Simulation summary

r2SCAN gives Be2Si2SbAs3 in P1 a volume of 20 Å3/atom.

r2SCAN gives PZT 75/25 in Pm a magnetization M of 0.0 μB/atom.

r2SCAN gives Sr3Al2P4 in C2/c a compression modulus of 56 GPa.

HSEsol gives Al31Bi2Sb15As16 in P1 a volume of 26 Å3/atom.

HSE06 gives disodium metasilicate in Cc a theoretical band gap of 5.7 eV.

r2SCAN predicts that Sr2PdSe in R-3m has an E_form of -1.4 eV atom⁻¹.

r2SCAN predicts that the Zn3BeS4(102) surface in I-42m has an ionisation energy of 6.4 eV.

r²SCAN+rVV10 predicts that the (11-23) surface of GeSb2Br2 in P-3m1 has a specific surface energy of 0.4 J m⁻².